1. HCOOH* dissociation to HCOO* + H* on N(CH3)2/Mo(321) with 3.6 N(CH3)2 species/nm², 1.11 nm² of surface per periodic cell: harmonic transition-state theory on rev-vdW-DF2 (remark: this method missed its lab check on clean surfaces' barriers; any barrier to entering the layer is left out) log10(reaction probability per collision from the gas) at 300 °C, site blocking by the layer ignored 0.0
2. the reaction Ru(cymene)(tmm)* → Ru(CH2C(CH)CH2)(cymene)* + H* on Ru(0001) precovered with 3.8 NH per nm², 1.59 nm² cell, cymene: p-cymene, tmm: trimethylenemethane: harmonic transition-state theory on RPBE//rev-vdW-DF2 (remark: any barrier to entering the layer is left out; may be too fast, as any rise to the separated fragments isn't counted) log10(reaction probability per collision from the gas) at 300 °C, site blocking by the layer ignored -22.9